Computed values

Within DFT-HSE06, a C-for-O substitution (CO) in monoclinic HfO2 (P2_1/c) (threefold O site, charge +4, C relaxed off the site, like an interstitial beside a vacancy) is found to have a carbon–oxygen separation for the 4th closest O in the combined coordination environment of C and its unrelaxed site of 2.77 Å, a radial force constant for the 4th shortest C–O contact (counting O atoms neighbouring C or its unrelaxed site) of 0.7 eV/Å², a carbon–oxygen separation for the 5th closest O in the combined coordination environment of C and its unrelaxed site of 2.83 Å and a radial force constant for the 5th shortest C–O contact (counting O atoms neighbouring C or its unrelaxed site) of 1.3 eV/Å².

Within transition-state theory on optB88-vdW//r2SCAN+rVV10, bis(ethylcyclopentadienyl)ruthenium adsorbed on a full inhibitor layer of butanal (bound by butanal → C4H7O* + ½ H2; 6.1 per nm²) on clean (0001) surface of cobalt (1.47 nm² cell) (remark: not checked against measurements; with estimated vibrations) is found to have a log10(k_des/s⁻¹) for molecular desorption at 150 °C of 11.5 and a log10(k_des/s⁻¹) for molecular desorption at 250 °C of 12.8.

A Ga-for-Al substitution (GaAl) in sapphire (Al2O3) (charge +1, spin 1/2, about C1 symmetry, nucleus: Al with 6 O at 1.84 to 1.96 Å, 1.93 Å from the atom with the most spin) was studied in PBEsol on HSE06 geometries (remark: the isotropic part lacks core polarization), where its a_iso(²⁷Al) equals -10.0 MHz and its b(²⁷Al) = (A_∥ − A_iso)/2 equals 0.55 MHz.

An O atom (bonded to 2 In and 1 Zn; 3.60 Å from the defect) at an O vacancy holding one H (charge +1; as H on metal; the missing O was bonded to 3 In and 1 Ga; nearest metals Ga at 1.9 Å, In at 2.2 Å, In at 2.4 Å, In at 2.6 Å and Ga at 3.6 Å) in amorphous InGaZnO4 was studied in DFT-r2SCAN (remark: such values missed their lab check; a learned potential made the glass), where its ¹⁷O QCC (C_Q) equals 3.78 MHz and its quadrupolar asymmetry parameter η_Q equals 0.73.

AlF2(ads) → AlF(ads) + F(ads) on the Rh(111) surface was studied in optB88-vdW//rev-vdW-DF2 (remark: this method puts whole depositions too far uphill), where its reaction energy for separately adsorbed reactants and products equals 1.10 eV.

Within scalar-relativistic Hartree-Fock, the Pd + Re system (two neutral atoms in free space) (lowest electronic state found, head-on collision, by centre-of-mass energy) (remark: not checked against measurements) is found to have a r_min at 300 eV of 0.960 Å, a r_min at 1000 eV of 0.730 Å and a r_min at 3000 eV of 0.537 Å.

Within BEEF-vdW on rescaled rev-vdW-DF2 geometries, substitutional Si at the Cu site 3.5 Å below the Al-terminated θ-CuAl2(001) surface (remark: the same calculation in rev-vdW-DF2 missed its lab check on pure metals; run without spin, though it may be magnetic) is found to have a ΔE_sub (Si from Si(s), Cu to Cu(s)) of 0.94 eV.

Within r2SCAN+rVV10, SiCl4 adsorbed on α-cristobalite SiO2(101) with 4.9 OCH3 per nm² (coverage 0.61 per nm², intact) (remark: distant slab atoms move, so it may depend on the cell's size; at best metastable, as a reacted form is lower in r2SCAN+rVV10) is found to have a d_min(Cl_ads···O_surf), nonbonded of 3.18 Å and a largest change in d(Si–Cl) from the free to the adsorbed molecule of 0.013 Å.

Within HSE06 ΔSCF on r2SCAN+rVV10 geometries, an O atom (in C5MoO5; bonded to C; 5.4 Å above the adsorbate-free surface's top heavy atom) of the adsorbed product of the step Mo(CO)6 → Mo(CO)5* + CO on β-Si3N4(0001) surface with 6.0 NH2 and 6.0 NH groups per nm² (coverage 0.67 per nm²) (remark: its lab check passed, but had no case like this; the product may have lower forms) is found to have an O 1s core ionization energy (relative to the vacuum level of the surface with no adsorbate, calibrated using one experimental peak) of 536.61 eV.

Within transition-state theory on rev-vdW-DF2//r2SCAN+rVV10, bis(acetylacetonato)dicarbonylruthenium adsorbed on a full inhibitor layer of (dimethylamino)trimethylsilane (bound by SiMe3(NMe2) → SiC5H14N* + ½ H2; 1.9 per nm²), less one molecule per cell, on bare Ru(0001) (1.57 nm² cell) (remark: not checked against measurements; with estimated vibrations) is found to have an Arrhenius activation energy for molecular desorption (250 °C) of 2.20 eV, a log10(k_des/s⁻¹) for molecular desorption at 150 °C of -5.9, a log10(k_des/s⁻¹) for molecular desorption at 250 °C of -0.8 and a log10(k_des/s⁻¹) for molecular desorption at 350 °C of 2.6.

Within r2SCAN+rVV10//rev-vdW-DF2, atomic I adsorbed on Si-terminated C54-TiSi2(111) precovered with 8.8 Br per nm² (1.36 nm² cell) (remark: the same calculation in rev-vdW-DF2 missed its lab check on clean surfaces; the surface itself rearranges; the layer has a lower arrangement that the search missed; the search may have missed a lower arrangement of the layer; may include a further rebuilding of the surface; the layer is metastable) is found to have a ΔE_ads (negative for stable adsorption) of -1.68 eV and a change in adsorption energy relative to the clean surface (positive = weaker binding) of 0.77 eV.

Au (Fm-3m) (in tension along [100], other stresses relaxed) was studied in DFT-PBEsol (remark: past the first instability in r2SCAN), where its true stress at 25% elongation equals 15.7 GPa, its true stress at 27.5% elongation equals 16.3 GPa, its true stress at 30% elongation equals 16.7 GPa, its true stress at 32.5% elongation equals 16.7 GPa, its true stress at 35% elongation equals 16.4 GPa and its true stress at 37.5% elongation equals 15.9 GPa.

Cr_Mo defect in a free-standing MoSi2N4 monolayer was studied in r2SCAN+rVV10 (remark: such values missed their lab check), where its charge-state transition level (−/0) referenced to the VBM equals 1.92 eV, its charge-state transition level (−/0) under the CBM equals -0.02 eV and its vacuum-aligned ε(0/-1) equals -3.55 eV.

Within DFT-r2SCAN, a Ga atom (bonded to 4 O; 3.52 Å from the defect) at an O vacancy holding one H (charge +1; as H on metal; the missing O was bonded to 1 In and 2 Ga; nearest metals Ga at 1.7 Å, In at 2.2 Å, Ga at 2.4 Å, Ga at 2.7 Å and Ga at 3.5 Å) in amorphous InGaO_x (In/Ga = 3/1) (remark: not checked against measurements; a learned potential made the glass; without the cell's charged background, about 0.2 eV higher per unit of positive charge; with the core hole its sign may differ) is found to have an initial-state Ga 1s core-level binding energy shift relative to the Ga average in the defect-free film of 0.10 eV and a Ga 1s BE shift (initial state only, same atom, defective minus pristine) of 0.02 eV.

Within rev-vdW-DF2, adsorbed SiH3N(CH3)2 on Mo(110) (remark: this method missed its lab check; some starts fell apart, so it may be short-lived) is found to have a ΔE_ads (negative for stable adsorption) of -3.00 eV and a ΔE_f [CH4(g)/NH3(g)/SiH4(g)/H2(g) reference] of -1.38 eV.

Within LAK on r2SCAN geometries, a Zn atom (bonded to 4 O; 3.54 Å from the defect) at interstitial H (charge -1; as a hydroxyl; nearest metals Ga at 2.3 Å, Zn at 2.5 Å, In at 2.7 Å, In at 2.8 Å and Zn at 2.8 Å) in amorphous In-Ga-Zn oxide (In:Ga:Zn = 2:1:1) (remark: such values missed their lab check; a learned potential made the glass; it may ionize in a larger cell; metals trap two of the electrons, and in HSE06 such forms are almost never as stable as charge +1; includes a lasting rearrangement of the glass; the sign means little, as η is near 1) is found to have a QCC C_Q for Zn-67 of 16.6 MHz.

Within HSE06 on r2SCAN+rVV10 geometries, Mg-doped zincblende Al0.75Sc0.25N (12.5% cation substitution) with charge-compensating vacancies on 4.17% of the N sites (stress-free, one quasi-random Al30Sc12Mg6N46 cell) (remark: this method missed its lab check) is found to have a calculated energy gap (counting any defect levels) of 2.06 eV.

Interstitial Al in diamond cubic Si (Fd-3m) (charge +2, spin 1/2, about Td symmetry, nucleus: Si with 4 Si at 2.35 to 2.36 Å, 8.18 Å from the atom with the most spin, mean of 12 alike) was studied in DFT-HSE06 (remark: the isotropic part lacks core polarization), where its eigenvalue of A(²⁹Si) closest to zero equals -2.19 MHz, its ²⁹Si hyperfine parameter A_2 (principal values ordered by magnitude) equals -2.42 MHz and its ²⁹Si A-tensor eigenvalue of greatest magnitude equals -2.76 MHz.

the removal of NH3 from gaseous NiCl2(NH3) to leave NiCl2 was studied in ωB97M-V//ωB97X-D3(BJ) (remark: not checked against measurements), where its dissociation energy at 0 K equals 1.18 eV.

tetragonal (P42/nmc) ZrO2 doped with 12.5 cation% Ce clustered on neighboring cation sites (stress-free, Zr28Ce4O64 cell) was studied in DFT-PBEsol (remark: the same calculation in r2SCAN+rVV10 missed its lab check), where its energy difference from the polar Pca2_1 phase, E − E(Pca2_1) equals 4.3 meV per formula unit.

a-Ga-Zn-O (Ga:Zn = 1:2) containing an H_i defect (156-atom sample no. 3, Fermi level at the conduction band minimum, against ½H2) was studied in HISS (remark: a learned potential made the glass; not checked against measurements; includes a lasting rearrangement of the glass), where its E_form at the most stable site (OH beside 2 trapped e⁻, q = -1) equals 0.05 eV.

Within B2GP-PLYP-D3(BJ)//ωB97X-D3(BJ), the gas-phase dissociative ionization e⁻ + SbH2Br → SbH2 + Br⁺ + 2 e⁻ (remark: not checked against measurements) is found to have an E_th (thermochemical, 0 K) of 14.34 eV.

Within HSE06 on r2SCAN geometries, an O atom (bonded to 3 In and 1 Zn at 1.96 to 2.18 Å) in amorphous indium gallium zinc oxide with an atomic ratio of In:Ga:Zn = 3:1:2 (defect-free, quenched sample 1) (remark: such values missed their lab check; a learned potential made the glass) is found to have a ¹⁷O QCC (C_Q) of 3.41 MHz.

Within DD-RSH-CAM, a Na-for-Zn substitution (NaZn) in wurtzite ZnO (P6_3mc) (remark: not converged with the cell's size; a lower state may be missing; this method missed its lab check on levels) is found to have an emission linewidth at room temperature for electron capture by the 0 charge state of 0.62 eV.

Within LAK on r2SCAN geometries, a Zn atom (bonded to 4 O at 1.90 to 2.10 Å) (the lower in coupling of 2 such) in amorphous indium gallium zinc oxide with an atomic ratio of In:Ga:Zn = 1:1:4 (defect-free, quenched sample 2) (remark: such values missed their lab check; a learned potential made the glass; the sign means little, as η is near 1) is found to have a QCC C_Q for Zn-67 of -22.7 MHz.

Within HSE06-D3(BJ) on r2SCAN+rVV10 geometries, an antiparallel bilayer of HfS2 in AbC CbA stacking (sites lettered from the bottom, anions in capitals) (remark: not checked against measurements; sensitive to the layer spacing, which this method didn't relax) is found to have an E − E(AbC AcB) of 95.82 meV per unit cell.